First-principles data

According to DFT (r2SCAN), YVRu$_2$ (P4/mmm, no. 123) has an unscreened Drude plasma frequency ħω_p of 4.13 eV, a smallest principal Drude plasma energy ħω_p of 3.85 eV, a lowest-energy plasmon of 11.43 eV, an absorptance averaged over the solar spectrum in the opaque limit of 38 %, a visible light transmittance of a 10 nm film of 12 % and an energy width ΔE of the hyperbolic window of 0.00 eV.

According to r²SCAN+rVV10, SnBr$_2$ (tin(II) bromide) (P6$_3$/m, no. 176) has a bulk elastic modulus of 16 GPa.